Compound, Space group, Method, Net magnetic moment [μB per atom]
FLiRaS, "P4/nmm, no. 129", r²SCAN, 0.0